Simulation summary

[HISS] N on O's site in amorphous InGaZnO4 of low density (5.24 g/cm³), at an O site originally bonded to Ga at 1.82 Å, Zn at 1.90 Å, In at 2.11 Å (remark: a learned potential made the glass; not checked against measurements, and a related check on crystals missed; one site in one model; includes a lasting rearrangement of the glass): reaction energy of filling the O vacancy (negative if favourable) (from ½N2, charge 0 when empty and -1 when filled, Fermi level at the conduction band minimum) = -0.35 eV, reaction energy of filling the O vacancy (negative if favourable) (from ½N2, charge +2 when empty and -1 when filled, Fermi level at the conduction band minimum) = -1.87 eV